hydroxylated monoclinic HfO2 (001) facet with 7.6 μ-OH groups per nm², C atom (in C2H3O2; bonded to 3 H and C) of reacted acetic acid (split into C2H3O2 (on Hf) and H (on O)), θ = 0.95 nm⁻²; PBEsol ΔSCF on r²SCAN+rVV10 geometries (remark: not checked against measurements; other products may be lower); ΔBE(C 1s) vs. C bonded to 3 H and C in AcOH(g) -1.43 eV
monoclinic zirconia, Sn_Zr defect, charge state -2; r²SCAN (remark: such values missed their lab check); O 1s binding energy shift relative to defect-free bulk in the initial-state approximation (single atom 3.6 Å from the defect centre) -0.25 eV; O 1s binding energy shift relative to defect-free bulk in the initial-state approximation (single atom 4.4 Å from the defect centre) -0.49 eV; O 1s binding energy shift relative to defect-free bulk in the initial-state approximation (single atom 4.5 Å from the defect centre) -0.47 eV